First-principles data

crystal & method & remark & result \\
\hline
Fm-3m TaC(100) on P-4m2 HgCdTe2(001) [zincblende (100)] & r2SCAN+rVV10 with HSE06 band edges & this method failed a lab check: a barrier's change between two metals on one substrate & electron injection barrier 0.02 eV; hole injection barrier 0.41 eV \\
ZrGe2–ZnS (110) interface & r²SCAN & - & specific interface energy γ_i 0.08 J m-2 \\